At the r2SCAN with spin–orbit coupling level, Na2Ga2O2SeS (Pm) shows a VB spin splitting of 0.00 meV, a linear-in-k valence-band spin-splitting parameter of 0.18 eV Å, a spin-orbit-induced spin splitting in the conduction band of 0.00 meV and a CB spin-splitting coefficient α of 0.09 eV Å.
According to r2SCAN with spin–orbit coupling, Ga4GeS7 (Pc, no. 7) has a VB spin splitting of 3 meV and a spin-orbit-induced spin splitting in the conduction band of 0.00 meV.